Computed values

DFT (PBEsol) run on C40 tantalum disilicide(0001) surface (space group P6_422), 6.6 Å thin film finished: E_vac − E_F = 4.3 eV; vs observed: TaSi2 (P6222): work function 4.71 eV (298 K)
r2SCAN meta-GGA run on Ta3B2, (100)-oriented slab, with a thickness of about 9 Å finished: E_vac − E_F = 4.2 eV
DFT (PBEsol) run on IrPt2PdSi4 (space group Pm), point defect Al(Si) (site 3 of 4), 1/16 substitution finished: cell parameter a = 5.477 Å, b-axis lattice constant = 3.550 Å, c-axis length = 6.007 Å, mean distance between the dopant and its 8 nearest neighbours = 2.615 Å, ΔV_atom/V_atom = 0.238 %
SevenNet-l3i5 (machine-learned potential) run on Y2ScNbO7 (space group Cm) finished: average volume per atom = 16 Å³ per atom
PET-OMat-S (machine-learned potential) run on NbMn (space group Cmmm) finished: ΔE_f = 0.1 eV atom⁻¹
MACE-MPA-0 (machine-learned potential) run on CoCuAl3 (space group P3m1), (11-20) surface, 6.1 Å film finished: specific surface energy = 1.5 J m⁻²
SevenNet-l3i5 (machine-learned potential) run on magnesium metasilicate(100) surface (space group C2/m), 12.3 Å thin film finished: specific surface energy = 0.1 J m⁻²
r2SCAN meta-GGA run on HfMn3Fe3Si4Ge2 (space group P1) (remark: not the ground state) finished: density of states N(E) averaged over approximately E_F ± 0.4 eV = 0.497 states/eV per atom, spin polarization around the Fermi energy = -9.67 %, largest single-site spin moment (m_max) = 2.367 Bohr magnetons
DFT-LDA run on AgIn(100) surface (space group C2/m), 12.2 Å thin film (remark: doubtful: it includes the strain energy of another functional's geometry) finished: specific surface energy = 0.8 J m⁻²
DFT (PBEsol) run on WSiC2 (space group P6_3mc) finished: density of states N(E) averaged over approximately E_F ± 0.4 eV = 0.393 states/eV per atom
r2SCAN meta-GGA run on K2SbNbO6 (space group Pmm2), neutral Sb vacancy, 40-atom cell, from the pure elements (remark: doubtful: it includes the strain energy of another functional's geometry) finished: defect formation energy = 12.9 eV
DFT (PBEsol) run on Si12CN15 (space group Pm) finished: largest single-site spin moment (m_max) = 0.343 Bohr magnetons